DFT results

Task: estimate the r2SCAN result for cubic copper iodide (F-43m, No. 216) (under (111)[11-2] shear, all other stress components relaxed).
Answer: strain energy at 21% shear strain 35.5 meV/atom, strain energy at 24.5% shear strain 46.5 meV/atom, strain energy at 28% shear strain 58.5 meV/atom, strain energy at 31.5% shear strain 71.1 meV/atom, strain energy at 35% shear strain 84.3 meV/atom and strain energy at 38.5% shear strain 97.9 meV/atom

Task: estimate the r2SCAN result for TiO2 (I41/amd) (anatase structure, in tension along [110], other stresses relaxed) (remark: past the first instability in r2SCAN).
Answer: E_strain at tensile strain ε = 22.5% 287.5 meV/atom, E_strain at tensile strain ε = 25% 346.6 meV/atom, E_strain at tensile strain ε = 27.5% 408.8 meV/atom, E_strain at tensile strain ε = 30% 473.6 meV/atom, E_strain at tensile strain ε = 32.5% 540.4 meV/atom and E_strain at tensile strain ε = 35% 608.7 meV/atom

Task: estimate the r2SCAN result for hexagonal titanium disilicide (P6222, No. 180) (C40, tension ∥ [0001], all other σij = 0) (remark: past the first instability in r2SCAN).
Answer: E_strain at tensile strain ε = 12.5% 204.8 meV/atom, E_strain at tensile strain ε = 15% 275.7 meV/atom, E_strain at tensile strain ε = 17.5% 350.3 meV/atom, E_strain at tensile strain ε = 20% 426.1 meV/atom, E_strain at tensile strain ε = 22.5% 501.2 meV/atom and E_strain at tensile strain ε = 25% 573.9 meV/atom

Task: estimate the r2SCAN result for tetragonal zirconium trialuminide (I4/mmm, No. 139) (D0₂₃ type, tensile loading in the [110] direction under uniaxial stress).
Answer: E_strain at tensile strain ε = 1% 1.3 meV/atom, E_strain at tensile strain ε = 2.5% 7.6 meV/atom, E_strain at tensile strain ε = 5% 28.2 meV/atom, E_strain at tensile strain ε = 7.5% 58.7 meV/atom, E_strain at tensile strain ε = 10% 96.2 meV/atom and E_strain at tensile strain ε = 12.5% 138.1 meV/atom

Q: What does r2SCAN give for an ordered alloy with C on 1 of 8 Al sites in aluminum nitride (P63mc, No. 186) (wurtzite-derived Al7CN8 supercell, neutral, Cm, under (10-10)[-12-10] shear, other stress components fully relaxed) (remark: the cell distorts with no load, and only one orientation of that was followed)?
A: The strain energy at 19% shear strain is 102.2 meV/atom, the strain energy at 21% shear strain is 120.3 meV/atom and the strain energy at 24.5% shear strain is 139.5 meV/atom.

Q: What does r2SCAN give for cubic zirconium mononitride (Fm-3m, No. 225) (under [210] uniaxial tensile stress)?
A: The E_strain at tensile strain ε = 1% is 1.5 meV/atom, the E_strain at tensile strain ε = 2.5% is 8.9 meV/atom, the E_strain at tensile strain ε = 5% is 33.6 meV/atom, the E_strain at tensile strain ε = 7.5% is 71.0 meV/atom, the E_strain at tensile strain ε = 10% is 117.6 meV/atom and the E_strain at tensile strain ε = 12.5% is 170.6 meV/atom.

Task: estimate the r2SCAN result for Ru2Al3 (I4/mmm) (Os2Al3-type structure, in shear on (001) along [010], other stresses relaxed).
Answer: strain energy at 21% shear strain 199.7 meV/atom, strain energy at 22.9% shear strain 229.3 meV/atom, strain energy at 24.5% shear strain 253.2 meV/atom, strain energy at 26.2% shear strain 279.2 meV/atom and strain energy at 28% shear strain 303.7 meV/atom

Q: What does r2SCAN give for HfN (Fm-3m) (in shear on (111) along [11-2], other stresses relaxed)?
A: The strain energy at 1.4% shear strain is 1.4 meV/atom, the strain energy at 3.5% shear strain is 8.8 meV/atom, the strain energy at 7% shear strain is 34.2 meV/atom, the strain energy at 10.5% shear strain is 75.0 meV/atom, the strain energy at 14% shear strain is 130.6 meV/atom and the strain energy at 17.5% shear strain is 199.0 meV/atom.

Task: estimate the r²SCAN+rVV10 result for trigonal zirconium(IV) sulfide (P-3m1, No. 164) (1T, (0001)[2-1-10] shear, other stresses relaxed) (remark: the indices depend on the axes' setting, which may be turned 180° about c from the usual one).
Answer: strain energy at 1.4% shear strain 0.1 meV/atom, strain energy at 3.5% shear strain 0.8 meV/atom, strain energy at 5.2% shear strain 1.8 meV/atom, strain energy at 6.1% shear strain 2.3 meV/atom, strain energy at 7% shear strain 2.9 meV/atom and strain energy at 8.7% shear strain 4.1 meV/atom

Q: What does r2SCAN give for cubic vanadium mononitride (Fm-3m, No. 225) (under (001)[110] shear, all other stress components relaxed) (remark: in r2SCAN the structure is unstable, or nearly so, even before it's strained; run without spin, though a magnetic state lies lower at the highest stress)?
A: The strain energy at 1.4% shear strain is 0.8 meV/atom, the strain energy at 3.5% shear strain is 4.8 meV/atom, the strain energy at 7% shear strain is 18.7 meV/atom, the strain energy at 10.5% shear strain is 40.4 meV/atom, the strain energy at 14% shear strain is 68.3 meV/atom and the strain energy at 17.5% shear strain is 100.9 meV/atom.

Q: What does r2SCAN give for cubic aluminum antimonide (F-43m, No. 216) (under (111)[-1-12] shear, all other stress components relaxed)?
A: The strain energy at 21% shear strain is 125.6 meV/atom, the strain energy at 24.5% shear strain is 171.7 meV/atom, the strain energy at 28% shear strain is 222.4 meV/atom and the strain energy at 31.5% shear strain is 273.9 meV/atom.

Task: estimate the r2SCAN result for WC (P-6m2) (WC-type structure, in compression along [2-1-10], other stresses relaxed).
Answer: deformation energy (0.8% compressive strain) 1.4 meV/atom, deformation energy (2% compressive strain) 8.9 meV/atom, deformation energy (4% compressive strain) 37.7 meV/atom, deformation energy (6% compressive strain) 89.6 meV/atom, deformation energy (8% compressive strain) 168.5 meV/atom and deformation energy (10% compressive strain) 278.9 meV/atom

Task: estimate the r2SCAN result for GeTe (R3m) (polar rhombohedral structure, in tension along [10-1-1], other stresses relaxed).
Answer: E_strain at tensile strain ε = 1% 0.4 meV/atom, E_strain at tensile strain ε = 2.5% 1.9 meV/atom, E_strain at tensile strain ε = 5% 6.5 meV/atom, E_strain at tensile strain ε = 5.6% 8.0 meV/atom, E_strain at tensile strain ε = 6.2% 9.5 meV/atom and E_strain at tensile strain ε = 6.9% 11.1 meV/atom

Task: estimate the r2SCAN result for hexagonal cadmium selenide (P63mc, No. 186) (WZ, [2-1-10] tension, other σij = 0).
Answer: E_strain at tensile strain ε = 15% 64.3 meV/atom, E_strain at tensile strain ε = 17.5% 82.3 meV/atom, E_strain at tensile strain ε = 20% 100.8 meV/atom, E_strain at tensile strain ε = 21.4% 111.2 meV/atom, E_strain at tensile strain ε = 22% 115.9 meV/atom and E_strain at tensile strain ε = 22.5% 119.1 meV/atom

Q: What does r2SCAN give for cubic silicon carbide (F-43m, No. 216) (under [221] uniaxial tensile stress)?
A: The E_strain at tensile strain ε = 15% is 283.7 meV/atom, the E_strain at tensile strain ε = 17.5% is 361.0 meV/atom, the E_strain at tensile strain ε = 18.1% is 380.1 meV/atom, the E_strain at tensile strain ε = 18.8% is 399.2 meV/atom and the E_strain at tensile strain ε = 20% is 435.9 meV/atom.

Q: What does r2SCAN give for orthorhombic Ag3Sn (Pmmn, No. 59) (Strukturbericht D0_a, b < c < a setting, stretched along [100] under uniaxial stress)?
A: The E_strain at tensile strain ε = 10% is 22.1 meV/atom and the E_strain at tensile strain ε = 12.5% is 28.4 meV/atom.

Q: What does r2SCAN give for cubic scandium mononitride (Fm-3m, No. 225) (under (110)[1-10] shear, all other stress components relaxed)?
A: The strain energy at 1.4% shear strain is 1.0 meV/atom and the strain energy at 3.5% shear strain is 6.6 meV/atom.

Q: What does r²SCAN+rVV10 give for hexagonal tungsten diselenide (P63/mmc, No. 194) (2H, relaxed (pure) shear in the (0001)[1-100] system)?
A: The strain energy at 6.1% shear strain is 3.0 meV/atom, the strain energy at 7% shear strain is 3.7 meV/atom and the strain energy at 10.5% shear strain is 4.5 meV/atom.

Q: What does r2SCAN give for hexagonal molybdenum disilicide (P6222, No. 180) (C40 crystal, shear plane (0001), shear direction [-12-10], cell otherwise free to relax) (remark: treated as a metal, though r2SCAN gives it a small gap)?
A: The strain energy at 19.8% shear strain is 238.0 meV/atom, the strain energy at 20.6% shear strain is 254.8 meV/atom, the strain energy at 21% shear strain is 264.4 meV/atom, the strain energy at 21.4% shear strain is 274.3 meV/atom, the strain energy at 21.9% shear strain is 280.4 meV/atom and the strain energy at 22.8% shear strain is 291.2 meV/atom.

Q: What does r2SCAN give for an ordered alloy with C on 1 of 8 In sites in InP (F-43m) (neutral In7CP8 cell of symmetry R3m, in tension along [111], other stresses relaxed) (remark: the cell distorts with no load, and only one orientation of that was followed)?
A: The E_strain at tensile strain ε = 15% is 127.1 meV/atom, the E_strain at tensile strain ε = 16.7% is 151.2 meV/atom, the E_strain at tensile strain ε = 17.5% is 163.8 meV/atom and the E_strain at tensile strain ε = 18.1% is 172.9 meV/atom.

Task: estimate the r2SCAN result for hexagonal beryllia (P63mc, No. 186) (WZ, [10-10] tension, other σij = 0).
Answer: E_strain at tensile strain ε = 1% 0.9 meV/atom, E_strain at tensile strain ε = 2.5% 5.3 meV/atom, E_strain at tensile strain ε = 5% 20.7 meV/atom, E_strain at tensile strain ε = 7.5% 44.9 meV/atom, E_strain at tensile strain ε = 10% 76.5 meV/atom and E_strain at tensile strain ε = 12.5% 113.6 meV/atom

Task: estimate the r2SCAN result for an ordered alloy with Cr on 1 of 16 Ru sites in Ru (P63/mmc) (neutral Ru15Cr cell of symmetry P-6m2, in tension along [0001], other stresses relaxed).
Answer: E_strain at tensile strain ε = 1% 2.1 meV/atom, E_strain at tensile strain ε = 2.5% 13.3 meV/atom, E_strain at tensile strain ε = 5% 50.9 meV/atom, E_strain at tensile strain ε = 7.5% 108.6 meV/atom, E_strain at tensile strain ε = 10% 180.2 meV/atom and E_strain at tensile strain ε = 12.5% 255.5 meV/atom

Task: estimate the r2SCAN result for an ordered alloy with Ge on 1 of 16 Cu sites in copper (Fm-3m, No. 225) (neutral Im-3m Cu15Ge cell, [110] uniaxial tensile loading, all other stresses relaxed to zero).
Answer: E_strain at tensile strain ε = 1% 0.5 meV/atom, E_strain at tensile strain ε = 2.5% 2.8 meV/atom, E_strain at tensile strain ε = 5% 9.6 meV/atom, E_strain at tensile strain ε = 6.2% 13.6 meV/atom, E_strain at tensile strain ε = 7.5% 17.8 meV/atom and E_strain at tensile strain ε = 8.1% 19.8 meV/atom

Task: estimate the r2SCAN result for cubic tungsten (Pm-3n, No. 223) (A15, tension ∥ [100], all other σij = 0) (remark: past the first instability in r2SCAN).
Answer: E_strain at tensile strain ε = 15% 411.4 meV/atom, E_strain at tensile strain ε = 17.5% 514.9 meV/atom, E_strain at tensile strain ε = 20% 622.1 meV/atom, E_strain at tensile strain ε = 22.5% 731.5 meV/atom, E_strain at tensile strain ε = 25% 842.3 meV/atom and E_strain at tensile strain ε = 27.5% 953.6 meV/atom

Q: What does r2SCAN give for tetragonal diplatinum silicide (I4/mmm, No. 139) (under (010)[100] shear, all other stress components relaxed)?
A: The strain energy at 1.4% shear strain is 1.6 meV/atom, the strain energy at 2.4% shear strain is 5.0 meV/atom, the strain energy at 3% shear strain is 7.4 meV/atom, the strain energy at 3.5% shear strain is 10.2 meV/atom and the strain energy at 3.9% shear strain is 12.9 meV/atom.

Task: estimate the r2SCAN result for an ordered alloy with Ge on 1 of 8 Ga sites in GaAs (F-43m) (neutral Ga7GeAs8 cell of symmetry F-43m, in shear on (111) along [11-2], other stresses relaxed).
Answer: strain energy at 42% shear strain 220.2 meV/atom, strain energy at 45.5% shear strain 249.8 meV/atom and strain energy at 49% shear strain 278.5 meV/atom

Task: estimate the r2SCAN result for hexagonal Ti2AlC (P63/mmc, No. 194) (MAX-phase structure under uniaxial tensile stress along [2-1-10], lateral and shear stresses relaxed to zero).
Answer: E_strain at tensile strain ε = 15% 217.7 meV/atom, E_strain at tensile strain ε = 17.5% 281.2 meV/atom, E_strain at tensile strain ε = 20% 347.8 meV/atom, E_strain at tensile strain ε = 21.2% 381.1 meV/atom and E_strain at tensile strain ε = 22.5% 412.0 meV/atom

Q: What does r2SCAN give for cubic tantalum monocarbide (Fm-3m, No. 225) (under (111)[11-2] shear, all other stress components relaxed) (remark: past the first instability in r2SCAN)?
A: The strain energy at 35% shear strain is 800.2 meV/atom, the strain energy at 38.5% shear strain is 926.3 meV/atom, the strain energy at 42% shear strain is 1060.4 meV/atom, the strain energy at 45.5% shear strain is 1200.5 meV/atom, the strain energy at 49% shear strain is 1342.0 meV/atom and the strain energy at 52.5% shear strain is 1489.5 meV/atom.

Task: estimate the r2SCAN result for hexagonal beryllium (P63/mmc, No. 194) (under (0001)[2-1-10] shear, all other stress components relaxed).
Answer: strain energy at 17.5% shear strain 110.8 meV/atom, strain energy at 19.2% shear strain 128.1 meV/atom and strain energy at 21% shear strain 144.5 meV/atom

Task: estimate the r2SCAN result for cubic CuBe (Pm-3m, No. 221) (under (112)[-1-11] shear, all other stress components relaxed).
Answer: strain energy at 17.5% shear strain 25.9 meV/atom and strain energy at 21% shear strain 34.1 meV/atom

Q: What does r2SCAN give for CoSi (P213) (B20 structure, in tension along [111], other stresses relaxed)?
A: The E_strain at tensile strain ε = 15% is 171.0 meV/atom, the E_strain at tensile strain ε = 17.5% is 217.8 meV/atom, the E_strain at tensile strain ε = 20% is 266.2 meV/atom, the E_strain at tensile strain ε = 22.5% is 315.3 meV/atom, the E_strain at tensile strain ε = 25% is 364.3 meV/atom and the E_strain at tensile strain ε = 27.5% is 412.6 meV/atom.

Task: estimate the r2SCAN result for an ordered alloy with Se on 1 of 16 Ge sites in germanium (Fd-3m, No. 227) (charge-neutral Ge15Se cell with F-43m symmetry, sheared on the (111) plane in the [11-2] direction, remaining stresses relaxed to zero) (remark: past the peak, where the crystal may have given way).
Answer: strain energy at 36.8% shear strain 155.5 meV/atom